Ti3Cu2O8 (No. 12) by Boltzmann equation in r2SCAN+U -> share of the lattice thermal conductivity that is tunnelling between modes at 300 K by the Boltzmann equation in r2SCAN+U 18.47 %, mean width of the phonons, as a share of their frequency, in r2SCAN+U at 300 K 5.3 %